Simulation summary

cubic Laves phase HfZn2 by GGA-PBEsol → largest atomic moment 0.34 μB, magnetisation 0.15 T, size of the spin polarisation at Fermi level 36 %, lead of parallel spins over the best other order 9 meV per magnetic atom
trigonal Ca2H2Br (P-3m1) by r2SCAN+rVV10 → largest atomic moment 0.05 μB, magnetisation 0.07 T, size of the spin polarisation at Fermi level 60 %
rhombohedral Cr2S3 (R-3) by r2SCAN+rVV10 (remark: the magnetic order is undecided) → largest atomic moment 2.63 μB, magnetisation 0.00 T, lead of parallel spins over the best other order -29 meV per magnetic atom [experiment: ordered moment = 1.82 μB (β, for Cr, 4.2 K, Cr III site)]
CuMoF6 (P-1) by r2SCAN+U → largest atomic moment 1.05 μB, magnetisation 0.11 T
TlCuMnSe2 (I-4m2) by r²SCAN → largest atomic moment 4.06 μB, magnetisation 0.00 T, lead of parallel spins over the best other order -140 meV per magnetic atom
ScMn2 (Cmcm) by r²SCAN → largest atomic moment 3.37 μB, magnetisation 0.01 T, size of the spin polarisation at Fermi level 25 %
cubic Fe2RhGe (F-43m) by r²SCAN → largest atomic moment 3.02 μB, magnetisation 1.25 T, size of the spin polarisation at Fermi level 22 %, lead of parallel spins over the best other order 137 meV per magnetic atom
LaCuO3 (Pnma) by r²SCAN → largest atomic moment 1.00 μB, magnetisation 0.39 T
tetragonal FeCu3 (P4/mmm) by r²SCAN → largest atomic moment 3.08 μB, magnetisation 0.00 T, size of the spin polarisation at Fermi level 0.0 %, lead of parallel spins over the best other order -133 meV per magnetic atom
trigonal Gd2SnSe2I4 (P-3m1) by r2SCAN+rVV10 → largest atomic moment 6.99 μB, magnetisation 0.00 T, lead of parallel spins over the best other order -1 meV per magnetic atom
tetragonal Tl2FeGaSe4 (I-42m) by r2SCAN+rVV10 → largest atomic moment 3.64 μB, magnetisation 0.00 T, lead of parallel spins over the best other order -46 meV per magnetic atom
orthorhombic VO(OH)2 (Ima2) by r2SCAN+D4 → largest atomic moment 0.69 μB, magnetisation 0.00 T, lead of parallel spins over the best other order -9 meV per magnetic atom
tetragonal NaMn2SbSe (I4mm) by r2SCAN+rVV10 → largest atomic moment 4.01 μB, magnetisation 0.00 T, lead of parallel spins over the best other order -395 meV per magnetic atom
tetragonal PrN2 (I4/mmm) by r²SCAN (remark: 4f moments left out) → largest atomic moment 0.14 μB, magnetisation 0.16 T, size of the spin polarisation at Fermi level 15 %, lead of parallel spins over the best other order 4 meV per magnetic atom
cubic MoPtAl (F-43m) by r²SCAN (remark: the magnetic order is undecided) → largest atomic moment 0.80 μB, magnetisation 0.21 T, size of the spin polarisation at Fermi level 86 %, lead of parallel spins over the best other order 3 meV per magnetic atom
cubic BaAlSi (P2_13) by r²SCAN → largest atomic moment 0.07 μB, magnetisation 0.00 T, size of the spin polarisation at Fermi level 0.0 %, lead of parallel spins over the best other order -13 meV per magnetic atom